First-principles data

PBE+D3 predicts that Li2N2S3O3 in C2 has a calculated smallest direct gap of 0.944 eV.